Computed values

Task: estimate the r2SCAN+rVV10, for the best-conducting or the mean polarisation result for orthorhombic Ca2 Ga1 N1 [Cmcm].
Answer: photon energy at which the interband ε_2 reaches 1 for the best-conducting or the mean polarization 0.36 eV and lowest plasmon energy (best-conducting or mean polarization) 11.34 eV

Q: What does r2SCAN, for the best-conducting or the mean polarisation give for orthorhombic Co1 Sb1 Te1 [Pmn2_1]?
A: The photon energy at which the interband ε_2 reaches 1 for the best-conducting or the mean polarization is 0.57 eV.

Task: estimate the r2SCAN, for the best-conducting or the mean polarisation result for AgHg2TaF6 [P-31m].
Answer: photon energy at which the interband ε_2 reaches 1 for the best-conducting or the mean polarization 1.08 eV and lowest plasmon energy (best-conducting or mean polarization) 3.49 eV

Task: estimate the r2SCAN+rVV10, for the best-conducting or the mean polarisation result for BiZnF6 [R-3].
Answer: photon energy at which the interband ε_2 reaches 1 for the best-conducting or the mean polarization 1.80 eV and lowest plasmon energy (best-conducting or mean polarization) 1.18 eV

Q: What does r2SCAN+rVV10, for the best-conducting or the mean polarisation give for LuH3 [P63/mmc]?
A: The photon energy at which the interband ε_2 reaches 1 for the best-conducting or the mean polarization is 2.04 eV and the lowest plasmon energy (best-conducting or mean polarization) is 0.94 eV.

Task: estimate the r2SCAN+rVV10, for the best-conducting or the mean polarisation result for tetragonal Ca1 Ga1 N1 [P4/nmm].
Answer: photon energy at which the interband ε_2 reaches 1 for the best-conducting or the mean polarization 0.49 eV and lowest plasmon energy (best-conducting or mean polarization) 12.69 eV

Q: What does r2SCAN, for the best-conducting or the mean polarisation give for hexagonal Ca1 Cu1 Si1 [P-6m2]?
A: The photon energy at which the interband ε_2 reaches 1 for the best-conducting or the mean polarization is 0.60 eV and the lowest plasmon energy (best-conducting or mean polarization) is 3.26 eV.

Q: What does r2SCAN, for the best-conducting or the mean polarisation give for monoclinic B2 Pt2 Rb1 [C2/m]?
A: The photon energy at which the interband ε_2 reaches 1 for the best-conducting or the mean polarization is 2.67 eV and the lowest plasmon energy (best-conducting or mean polarization) is 1.42 eV.

Q: What does r2SCAN, for the best-conducting or the mean polarisation give for 1T-TaS2 (wavelength: 1550, thickness: 10)?
A: The photon energy at which the interband ε_2 reaches 1 for the best-conducting or the mean polarization is 0.68 eV.

Q: What does r2SCAN, for the best-conducting or the mean polarisation give for cubic B24 Ba3 Th1 [Im-3m]?
A: The photon energy at which the interband ε_2 reaches 1 for the best-conducting or the mean polarization is 0.71 eV and the lowest plasmon energy (best-conducting or mean polarization) is 1.33 eV.

Task: estimate the r2SCAN, for the best-conducting or the mean polarisation result for monoclinic As4 K5 [C2/m].
Answer: photon energy at which the interband ε_2 reaches 1 for the best-conducting or the mean polarization 0.71 eV and lowest plasmon energy (best-conducting or mean polarization) 1.04 eV

Q: What does r2SCAN+rVV10, for the best-conducting or the mean polarisation give for hexagonal C1 Sc2 Sn1 [P6_3/mmc]?
A: The photon energy at which the interband ε_2 reaches 1 for the best-conducting or the mean polarization is 0.57 eV and the lowest plasmon energy (best-conducting or mean polarization) is 14.00 eV.

Q: What does r2SCAN+rVV10, for the best-conducting or the mean polarisation give for hexagonal Sc1 Si1 Zn1 [P-6m2]?
A: The photon energy at which the interband ε_2 reaches 1 for the best-conducting or the mean polarization is 0.43 eV and the lowest plasmon energy (best-conducting or mean polarization) is 15.41 eV.

Task: estimate the r2SCAN, for the best-conducting or the mean polarisation result for plattnerite (PbO2).
Answer: photon energy at which the interband ε_2 reaches 1 for the best-conducting or the mean polarization 0.52 eV

Q: What does r2SCAN+rVV10, for the best-conducting or the mean polarisation give for hexagonal Ar1 Cl3 Hf1 [P6_3/mmc]?
A: The photon energy at which the interband ε_2 reaches 1 for the best-conducting or the mean polarization is 0.38 eV and the lowest plasmon energy (best-conducting or mean polarization) is 2.40 eV.

Task: estimate the r2SCAN+rVV10, for the best-conducting or the mean polarisation result for trigonal C1 F1 O1 Ti2 [P3m1].
Answer: photon energy at which the interband ε_2 reaches 1 for the best-conducting or the mean polarization 0.54 eV and lowest plasmon energy (best-conducting or mean polarization) 7.16 eV

Q: What does r2SCAN, for the best-conducting or the mean polarisation give for rhombohedral Au1 H3 Li4 [R-3m]?
A: The photon energy at which the interband ε_2 reaches 1 for the best-conducting or the mean polarization is 0.56 eV and the lowest plasmon energy (best-conducting or mean polarization) is 2.38 eV.

Q: What does r2SCAN, for the best-conducting or the mean polarisation give for Sr3CrN3 [P63/m]?
A: The photon energy at which the interband ε_2 reaches 1 for the best-conducting or the mean polarization is 0.43 eV.

Task: estimate the r2SCAN+rVV10, for the best-conducting or the mean polarisation result for trigonal Hf1 Li1 S2 [P-3m1].
Answer: photon energy at which the interband ε_2 reaches 1 for the best-conducting or the mean polarization 2.67 eV and lowest plasmon energy (best-conducting or mean polarization) 2.03 eV

Task: estimate the r2SCAN+rVV10, for the best-conducting or the mean polarisation result for tetragonal Ca2 In1 S3 [I4/mmm].
Answer: photon energy at which the interband ε_2 reaches 1 for the best-conducting or the mean polarization 2.63 eV and lowest plasmon energy (best-conducting or mean polarization) 1.67 eV

Task: estimate the r2SCAN+rVV10, for the best-conducting or the mean polarisation result for CsCuI4 [Cm].
Answer: photon energy at which the interband ε_2 reaches 1 for the best-conducting or the mean polarization 0.85 eV and lowest plasmon energy (best-conducting or mean polarization) 3.71 eV

Q: What does r2SCAN, for the best-conducting or the mean polarisation give for L21 Cu2HfAl?
A: The photon energy at which the interband ε_2 reaches 1 for the best-conducting or the mean polarization is 0.48 eV and the lowest plasmon energy (best-conducting or mean polarization) is 16.36 eV.

Q: What does r2SCAN+rVV10, for the best-conducting or the mean polarisation give for Li2BC [P63/mmc]?
A: The photon energy at which the interband ε_2 reaches 1 for the best-conducting or the mean polarization is 2.94 eV and the lowest plasmon energy (best-conducting or mean polarization) is 2.58 eV.

Q: What does r2SCAN, for the best-conducting or the mean polarisation give for hexagonal Co1 P2 W1 [P6_3/mmc]?
A: The photon energy at which the interband ε_2 reaches 1 for the best-conducting or the mean polarization is 0.70 eV and the lowest plasmon energy (best-conducting or mean polarization) is 23.37 eV.